Simulation summary

At the r²SCAN level, ZrInSeS (space group R3m) shows a density of states N(E) averaged over approximately E_F ± 0.4 eV of 0.410 states/eV per atom.

According to GGA-PBEsol, monoclinic N4 W3 Zr3 (space group C2, monoclinic) has a density of states N(E) averaged over approximately E_F ± 0.4 eV of 0.455 states/eV per atom.

According to N12-SX, Mg4ScSe5 (space group I4/mmm) has a density of states N(E) averaged over approximately E_F ± 0.4 eV of 0.184 states/eV per atom.

According to DFT-LDA, a Hf substitutional on Ti (Hf_Ti) in cubic Cu4 Pt1 Ti1 (space group F-43m, cubic) (1 in 4) has a density of states N(E) averaged over approximately E_F ± 0.4 eV of 0.485 states/eV per atom.